## monoclinic hafnium(IV) oxide, tungsten incorporated on the hafnium sublattice complexed with the oxygen vacancy, charge +2, spin 1, on the O site with 3 Hf at a mean 2.08 Å, about C1 symmetry, nucleus: O with 1 W at 2.17 Å and 3 Hf at 2.17 to 2.23 Å, 2.17 Å from the atom with the most spin
r²SCAN on HSE06 geometries results
remark: in a test radical the isotropic part was over 25% off the all-electron value
isotropic ¹⁷O hyperfine coupling a: -7.07 MHz
axial ¹⁷O hyperfine coupling b (A∥ = a + 2b): -2.03 MHz

## zircon-type hafnium(IV) silicate, aluminum incorporated on the silicon sublattice complexed with titanium incorporated on the hafnium sublattice, charge +1, spin 1, about C1 symmetry, nucleus: O with 1 Si at 1.65 Å, 1 Hf at 2.18 Å and 1 Ti at 2.29 Å, 4.03 Å from the atom with the most spin
PBEsol on HSE06 geometries results
isotropic ¹⁷O hyperfine coupling a: -22.7 MHz
axial ¹⁷O hyperfine coupling b (A∥ = a + 2b): -25.1 MHz
net spin on the atom (in its Voronoi cell): 0.320 electrons